Within r2SCAN, ordered Ga0.5Al0.25In0.25O (space group R-3m) (1 + 1 superlattice) is found to have a density of 5.905 g/cc, a ⟨dNN⟩ of 2.022 Å, a lattice constant a of 2.991 Å, a c lattice constant of 37.59 Å, an average distance from Al to its 6 nearest neighbors of 1.961 Å and an average distance from In to its 6 nearest neighbors of 2.122 Å.

ordered CuAl0.5Ga0.5Te2 (space group I-4) (1 + 1 superlattice) was studied in PET-MAD-S 1.6 (machine-learned potential), where its modulus of rigidity (Hill average) equals 23.27 GPa, its VRH Young's modulus equals 60.70 GPa, its highest Gamma-point phonon wavenumber of the calculated cell equals 296.4 cm^-1, its VRH Poisson's ratio equals 0.304, its longitudinal sound velocity vl (polycrystalline) equals 3.857 km/s and its speed of sound (shear waves, polycrystal) equals 2.046 km/s.

Hf2Sn (space group I4/mcm) was studied in rVV10, where its electronic DOS in a window of about ±0.4 eV centered on the Fermi energy equals 0.453 states/eV per atom.

Within vdW-DF3-opt2, CsAuHgSe2 (space group Cmme) (remark: doubtful: it includes the strain energy of another functional's geometry) is found to have a ΔHf of -0.52 eV/atom.

Within TPSS, LaLuO3 (space group P2/c) (2 + 2 superlattice) (remark: doubtful) is found to have a hole effective mass (harmonic mean over directions) of 1.196 m₀.

Hf2ZnN (space group Cmcm) was studied in PBEsol, where its mean atomic volume equals 14.7 Å³/atom.

LaLuV2O8 (space group I-4m2) (1 + 1 superlattice) was studied in r2SCAN, where its conduction-band effective mass equals 1.23 m₀.

Within PBEsol+DMFT, FeCoPt6 (space group R-3m) (2 + 2 superlattice) is found to have a max. long-lived d moment (PM state) of 2.896 μ_B and a max. instantaneous d moment of 3.047 μ_B.